According to r2SCAN meta-GGA, the O-site F dopant in amorphous InGaZnO (In/Ga/Zn = 5/1/6) (remark: a learned potential made the glass; not checked against measurements) has a standard deviation across sites of the reaction energy ΔE for V_O (q = 0) + ½F2 → filled vacancy (q = +1) at E_F = E_CBM of 0.44 eV.
According to HISS, a substitutional chlorine impurity (Cl_O) in an amorphous oxide of In and Zn in the atomic ratio 2:1 (remark: a learned potential made the glass; not checked against measurements) has a standard deviation across sites of the reaction energy ΔE for V_O (q = +2) + ½Cl2 → filled vacancy (q = +1) at E_F = E_CBM of 1.03 eV.
According to HSE06 hybrid DFT, F on O's site in amorphous Ga2O3 (remark: a learned potential made the glass; not checked against measurements) has a standard deviation across sites of the reaction energy ΔE for V_O (q = 0) + ½F2 → filled vacancy (q = +1) at E_F = E_CBM of 0.31 eV and a standard deviation across sites of the reaction energy ΔE for V_O (q = +2) + ½F2 → filled vacancy (q = +1) at E_F = E_CBM of 0.59 eV.
According to HSE06 hybrid DFT, N on O's site in amorphous In-Zn oxide (In:Zn = 1:2) (remark: a learned potential made the glass; not checked against measurements, and a related check on crystals missed) has a standard deviation across sites of the reaction energy ΔE for V_O (q = 0) + ½N2 → filled vacancy (q = -1) at E_F = E_CBM of 0.35 eV and a standard deviation across sites of the reaction energy ΔE for V_O (q = +2) + ½N2 → filled vacancy (q = -1) at E_F = E_CBM of 1.05 eV.
At the r2SCAN meta-GGA level, the O-site F dopant in amorphous InGaZnO (In/Ga/Zn = 4/1/1) (remark: a learned potential made the glass; not checked against measurements; the sites that gave a value needn't be typical) shows a standard deviation across sites of the reaction energy ΔE for V_O (q = 0) + ½F2 → filled vacancy (q = +1) at E_F = E_CBM of 0.17 eV and a standard deviation across sites of the reaction energy ΔE for V_O (q = +2) + ½F2 → filled vacancy (q = +1) at E_F = E_CBM of 0.31 eV.
According to HSE06 (relaxed in HSE06), the O-site F dopant in amorphous InGaZnO (In/Ga/Zn = 1/2/1) (remark: a learned potential made the glass; not checked against measurements; the sites that gave a value needn't be typical) has a standard deviation across sites of the reaction energy ΔE for V_O (q = 0) + ½F2 → filled vacancy (q = +1) at E_F = E_CBM of 0.42 eV and a standard deviation across sites of the reaction energy ΔE for V_O (q = +2) + ½F2 → filled vacancy (q = +1) at E_F = E_CBM of 0.44 eV.
According to HSE06 (relaxed in HSE06), the O-site F dopant in amorphous InGaZnO (In/Ga/Zn = 1/1/2) (remark: a learned potential made the glass; not checked against measurements) has a standard deviation across sites of the reaction energy ΔE for V_O (q = 0) + ½F2 → filled vacancy (q = +1) at E_F = E_CBM of 0.38 eV and a standard deviation across sites of the reaction energy ΔE for V_O (q = +2) + ½F2 → filled vacancy (q = +1) at E_F = E_CBM of 0.52 eV.
According to HSE06 hybrid DFT, Cl on O's site in amorphous In-Ga oxide (In:Ga = 1:1) (remark: a learned potential made the glass; not checked against measurements; the sites that gave a value needn't be typical) has a standard deviation across sites of the reaction energy ΔE for V_O (q = 0) + ½Cl2 → filled vacancy (q = +1) at E_F = E_CBM of 0.54 eV.
At the HSE06 (relaxed in HSE06) level, F on O's site in amorphous InGaZnO4 of low density (5.53 g/cm³) (remark: a learned potential made the glass; not checked against measurements) shows a standard deviation across sites of the reaction energy ΔE for V_O (q = 0) + ½F2 → filled vacancy (q = +1) at E_F = E_CBM of 0.31 eV and a standard deviation across sites of the reaction energy ΔE for V_O (q = +2) + ½F2 → filled vacancy (q = +1) at E_F = E_CBM of 0.44 eV.
At the HSE06 hybrid DFT level, a substitutional nitrogen impurity (N_O) in an amorphous oxide of In and Zn in the atomic ratio 1:3 (remark: a learned potential made the glass; not checked against measurements, and a related check on crystals missed; the sites that gave a value needn't be typical) shows a standard deviation across sites of the reaction energy ΔE for V_O (q = 0) + ½N2 → filled vacancy (q = -1) at E_F = E_CBM of 0.58 eV and a standard deviation across sites of the reaction energy ΔE for V_O (q = +2) + ½N2 → filled vacancy (q = -1) at E_F = E_CBM of 0.76 eV.
At the HSE06 (relaxed in HSE06) level, a substitutional fluorine impurity (F_O) in an amorphous oxide of In and Zn in the atomic ratio 1:5 (remark: a learned potential made the glass; not checked against measurements; the sites that gave a value needn't be typical) shows a standard deviation across sites of the reaction energy ΔE for V_O (q = 0) + ½F2 → filled vacancy (q = +1) at E_F = E_CBM of 0.15 eV and a standard deviation across sites of the reaction energy ΔE for V_O (q = +2) + ½F2 → filled vacancy (q = +1) at E_F = E_CBM of 0.39 eV.
According to HISS, the O-site F dopant in amorphous InGaZnO (In/Ga/Zn = 2/1/2) (remark: a learned potential made the glass; not checked against measurements) has a standard deviation across sites of the reaction energy ΔE for V_O (q = +2) + ½F2 → filled vacancy (q = +1) at E_F = E_CBM of 0.62 eV.